HSE run on La4Fe2GaAlO12 [R32] finished: volume per atom = 11.7 Å3/atom
r²SCAN run on Mo1 Nb4 Si3 [I4/mcm] finished: volume per atom = 15.6 Å3/atom
HSE run on NiCu16ZnGe6 [Pm] finished: volume per atom = 12.8 Å3/atom
r²SCAN run on As5 Co2 Zr4 [P-3m1] finished: volume per atom = 18.7 Å3/atom